Simulation summary

r²SCAN gives C on O's site next to a vacancy of O in beta-Ga2O3 (space group C2/m) (on the O site with 4 Ga neighbours at a mean 2.01 Å and the O site with 3 Ga neighbours at a mean 1.87 Å, net spin 0 μB at charge +2 and 1 μB at charge +1, in a metastable form at charge +1) (remark: one charge is never the lowest (negative U); one vibration describes it poorly; the host also self-traps holes; from an extrapolated curve; such barriers missed their lab check, and real ones can be far lower) a Marcus barrier for valence-band hole capture by the +1 charge state of 0.04 eV.